Calculated properties

Crystal; Space group; System; Method; Remark; Result; experimental value
SmCdSn; P63/mmc; -; DFT (r2SCAN); -; "calculated density 7.98 g/cm³; formation energy ΔE_cp relative to the most competing phases -18 meV/atom; density of states at the Fermi level 0.18 per eV per atom"; -
olivine-type LiInSiO4(010); -; -; band alignment in G0W0 (on r²SCAN's bands); -; "quasiparticle ionisation energy (IE) from G_0W_0 9.10 eV; electron affinity χ of the lowest-energy surface from G_0W_0 2.86 eV"; -
Ra2PdAg; Amm2; -; DFT (r2SCAN); -; formation energy per atom -0.3 eV/atom; -
LiAl3Ti2O9; P-3; -; DFT (r2SCAN); -; "calculated density 3.90 g/cm³; formation energy ΔE_cp relative to the most competing phases 55 meV/atom; cohesive energy (E_coh) 6.34 eV/atom"; -
InAsO4; I41/amd; -; r²SCAN+rVV10; -; net spin moment 0.0 μ_B/atom; -
Na2PbCl6; P312; -; hybrid DFT (HSE06); -; theoretical smallest valence-to-conduction band separation at the same k-point 2.55 eV; -
aluminum-doped 4H-SiC with a doping concentration of 10^19.5 cm⁻³, grown at 1550 °C, an anion share of 1 and a hydrogen pressure of 10^0 bar; -; -; VASP (PBEsol); "hydrogen from H2 or its compound with the anion, whichever gives it the lower chemical potential; in holes, at the solubility limit"; base-10 logarithm of the doping limit per cm³ 19.52; -
Si: silicon with 1 B and 3 O added, and 1 Si removed, in charge state −1, structure 3ba37a; -; -; our DFT code (PBEsol); -; E_rel (start = 0) -0.73 eV; -
NaOH; P21; -; r²SCAN+rVV10; -; formation energy ΔE_cp relative to the most competing phases -143 meV/atom; -
threefold oxygen vacancy next to the dopant in Sr-doped HfO2 at Δμ(O) = −4.5 eV; -; -; VASP (PBEsol, Makov-Payne); -; "thermodynamic trap depth for the first electron 0.977 eV; U parameter of the defect centre 0.812 eV; E_b 1.79 eV"; -
KPmF4; P4/mmm; -; PET-OMat corrected by r²SCAN, by classical dynamics; -; log₁₀ of the 800 K F ionic conductivity σ (defect-free lattice, may be an upper limit) -1.94 log₁₀ of S/cm; -
NV⁻ in 3C-SiC, 2.75% ¹³C and 1% ²⁹Si; -; -; our DFT code (PBE, 216 sites) and PyCCE; -; "average number of nuclear-spin memories per center 0.461; T2* (Ramsey) 1.32 µs; spin coherence time T_2 1.41 ms"; -
AlSi3C4; P-43m; -; DFT (r2SCAN); -; net spin moment 0.0 μ_B/atom; -
Rb3W2Br9; P63/m; H at an interstitial site; the study of a defect (r²SCAN+rVV10, against HSE06's band edges); -; "defect formation energy at mid-gap under the most favorable growth conditions 1.71 eV; formation energy of H_i⁺ at the VBM 1.10 eV"; -
Cu3Zn4S6; P3m1; -; DFT (r2SCAN); -; theoretical bandgap 0.0 eV; -
La2TeI2; R-3m; -; optB86b-vdW; -; interlayer sliding barrier 1.39 meV/Å²; -
Hf2Tl; P4/nmm; -; r²SCAN+rVV10; -; "calculated density 13.47 g/cm³; cohesive energy (E_coh) 5.15 eV/atom; density of states at the Fermi level 0.86 per eV per atom"; -
CePa2(11-20); P6/mmm; -; DFT (PBE); -; electron work function 3.3 eV; -
NbRe(211); Pm-3m; -; DFT (PBE); -; surface formation energy 3.1 J/m²; -
Th4Rh4PbSn; Pmmm; -; DFT (r2SCAN); -; net spin moment 0.0 μ_B/atom; -
PbSnI4; C2/m; -; r²SCAN+rVV10; -; formation energy per atom -0.6 eV/atom; -
RbCu2Si; P63/mmc; -; DFT (r2SCAN); -; "calculated density 4.36 g/cm³; formation energy ΔE_cp relative to the most competing phases 24 meV/atom; cohesive energy (E_coh) 3.36 eV/atom; density of states at the Fermi level 0.46 per eV per atom"; -
BN(0001); P63/mmc; -; r²SCAN+rVV10; -; "ionization potential (semilocal DFT) 5.69 eV; electron affinity χ from a semilocal functional 1.63 eV"; BN (cubic, F-43m): electron affinity -0.3 eV
SrFe2As2; I4/mmm; -; DFT (r2SCAN); -; "calculated density 5.80 g/cm³; formation energy ΔE_cp relative to the most competing phases -72 meV/atom; cohesive energy (E_coh) 4.02 eV/atom; density of states at the Fermi level 0.08 per eV per atom"; density 6.098 g/cm³ (ThCr2Si2 type, single crystal, 250 K, single-crystal x-ray diffraction)